crystal	space group	case	theory	workfunction [eV]
Ta3Ni2Si(1 0 0)	Fd-3m, #227	no spin	r2SCAN	4.80
W2Mn4Fe8Si4Bi5	Cmmm	(100) surface	r2SCAN	4.35